compound; space group; case; functional; remark; result; measured
Ba3Si2As4; C2/c; (001) surface, 12.9 Å film; HISS+SOC; doubtful: it includes the strain energy of another functional's geometry; surface energy 0.38 J/m²; -
GaNiV(10-10) surface; P63/mmc; 10.7 Å film; HSE03; doubtful: it includes the strain energy of another functional's geometry; surface energy 2.10 J/m²; -
titanium aluminide; Pmma; substitutional Hf on the Ti site (next to 6 Al and 6 Ti), 1 in 16; r²SCAN+rVV10; -; substitution energy 0.35 eV; -
Co2Ir2Ru(10-10) surface; P-3m1; 9.2 Å film; mBEEF; doubtful: it includes the strain energy of another functional's geometry; surface energy 2.82 J/m²; -
SnGaMg14; Amm2; neutral native Mg interstitial, 32-atom cell, from the pure elements; HSE06; doubtful: it includes the strain energy of another functional's geometry; formation energy 1.49 eV; -
Rh5Cu; C2/m; (010) surface, 3.8 Å film; PBEsol; -; surface energy 2.63 J/m²; -
Sr2FeNbO6; P21/c; (010) surface, 11.1 Å film; r²SCAN+rVV10; not the ground state; largest spin moment on one atom 3.973 μB; -
NiCdRb2F6; Fm-3m; -; PBEsol+DMFT; not the ground state; "largest lasting moment of a d shell in the paramagnet 1.928 μB; largest instantaneous moment of a d shell 1.946 μB"; -
Cu4RhTa; F-43m; neutral Rh vacancy, 24-atom cell; r²SCAN; -; density of states within about 0.4 eV of the Fermi level 0.450 states/eV per atom; -
Y4PtZn2Al; R-3m; (11-20) surface, 5.0 Å film; PBEsol; -; density of states within about 0.2 eV of the Fermi level 1.071 states/eV per atom; -
double perovskite RuGdSr2O6; -; neutral antisite Sr on the Ru sublattice, 40-atom cell, from the pure elements; r²SCAN; not the ground state; formation energy 2.66 eV; -
Ga2VO4; Imma; neutral native O interstitial, 28-atom cell; r²SCAN+D3(BJ); -; "density of states within about 0.4 eV of the Fermi level 0.180 states/eV per atom; net spin moment of the cell 0.000 μB; largest spin moment on one atom 2.175 μB"; -
GaCu2PtSc4; R-3m; substitutional Y on the Sc site (14-fold site), 1 in 16; r²SCAN; -; density of states within about 0.4 eV of the Fermi level 0.609 states/eV per atom; -
LaHfAu2Ga2; P-6m2; (11-20) surface, 6.7 Å film; SG4; doubtful: it includes the strain energy of another functional's geometry; surface energy 1.55 J/m²; -
Rb2GeBr2I2; I4/mmm; -; HSE06; -; formation energy -1.28 eV per atom; -
BiInPt5; P4/mmm; substitutional Cd on the Bi site, 1 in 4; r²SCAN; -; "lattice constant a 3.992 Å; lattice constant c 7.924 Å; mean distance from the doped site to its 8 nearest neighbours 2.781 Å; change in volume per atom -0.737 %"; -
Zn3Cd4S6Se; R3m; neutral Cd vacancy (site 2 of 4), 42-atom cell; r²SCAN; doubtful: the moment doesn't fit the electron count, so bands are partly filled on this k-mesh; "net spin moment of the cell 0.501 μB; largest spin moment on one atom 0.109 μB"; -
Bi3Ag4Ba2Sb; C222; -; LDA; -; density of states within about 0.4 eV of the Fermi level 0.360 states/eV per atom; -
In2SSe2; C2/m; sheet, 2 layers; rVV10; -; hole mass (harmonic mean over directions) 1.754 m_e; -
PtLaGe2; P21/m; neutral La vacancy, 32-atom cell; PBEsol; -; density of states within about 0.4 eV of the Fermi level 0.435 states/eV per atom; -
NiScMg(110) surface; P4/mmm; 4.5 Å film; r²SCAN; -; surface energy 1.19 J/m²; -
tetragonal IrTi; -; -; vdW-DF-cx; -; calculated band gap 0.00 eV; IrTi (phase not stated): band gap = 0 eV (a metal, no gap)
Sn2Si5C4Ge3; Cm; -; PET-OMat-S (machine-learned potential); -; bulk modulus 110 GPa; -
Hg5S2Te3; I-4m2; substitutional I on the S site, 1 in 10; r²SCAN+D3(BJ)+SOC; doubtful: it includes the strain energy of another functional's geometry; substitution energy -0.18 eV; -
TaSiC2; P-4m2; -; r²SCAN; -; "lattice constant a 3.231 Å; lattice constant c 9.357 Å"; -
YKFr2Br6; Fm-3m; -; r²SCAN; -; formation energy -2.23 eV per atom; -
Bi2Na; Fd-3m; substitutional Pb on the Bi site, 1 in 16; PBEsol+D3; doubtful; density of states within about 0.4 eV of the Fermi level 0.305 states/eV per atom; -
ZrAg2In; Fm-3m; neutral In vacancy, 32-atom cell; r²SCAN-L; -; density of states within about 0.4 eV of the Fermi level 0.402 states/eV per atom; -
NiRu3Mo2(11-20) surface; P-6m2; 4.1 Å film; LDA; -; "density of states within about 0.2 eV of the Fermi level 1.179 states/eV per atom; largest spin moment on one atom 0.002 μB"; -
Co3FeV4Ta4; P422; -; PBEsol; -; volume 13.8 Å³ per atom; -
Li2MnTeO6; R3; Se substituting for Te, 1 in 4; r²SCAN+rVV10; -; "net spin moment of the cell 12 μB; largest spin moment on one atom 2.595 μB"; -
CuAuK4As2; C2/m; neutral native Cu interstitial, 32-atom cell; HSE06; -; "calculated widest gap near the Fermi level 1.422 eV; calculated gap between filled and empty levels 0.000 eV"; -